With r2SCAN on HSE06 geometries, we obtain for Ge_Si in α-quartz silica [P3_221] (charge -1, spin 1/2, about C1 symmetry, nucleus: O with 2 Si at 1.60 to 1.63 Å, 3.29 Å from the atom with the most spin) (remark: a lower, rearranged state exists; in a test radical the isotropic part was over 25% off the all-electron value) an isotropic ¹⁷O hyperfine coupling a of -15.8 MHz and an axial ¹⁷O hyperfine coupling b (A∥ = a + 2b) of -1.29 MHz.
Calculations on N_O-Al_Hf in baddeleyite-type hafnium oxide (charge +1, spin 1/2, on the O site with 3 Hf at a mean 2.08 Å, about C1 symmetry, nucleus: O with 3 Hf at 2.06 to 2.11 Å, 2.62 Å from the atom with the most spin) with PBEsol on HSE06 geometries (remark: this charge is never the stable one) yield an isotropic ¹⁷O hyperfine coupling a of -5.93 MHz, an axial ¹⁷O hyperfine coupling b (A∥ = a + 2b) of -3.30 MHz, a quadrupole coupling eQVzz/h of ¹⁷O of 0.88 MHz and a net spin on the atom (in its Voronoi cell) of 0.021 electrons.